Calculations on trigonal TiSn₂S₃Te₃ (P3m1, trigonal) (on the lattice of Sn2ZrS3Te3) with r2SCAN+rVV10 yield a mean distance to the nearest neighbour of 2.711 Å and a mean distance from the Ti site to its 3 nearest neighbours of 2.469 Å.
With DFT-r2SCAN, we obtain for orthorhombic NiZr₃O (Cmcm, orthorhombic) (+1% uniaxial strain along [100]) a volume of 16.1 Å³/atom.